## MnCo5Tl6 (No. 65)
PBEsol+DMFT results
largest screened d-shell local moment in the paramagnetic phase: 3.398 Bohr magnetons
largest instantaneous d-shell moment m_inst: 3.553 Bohr magnetons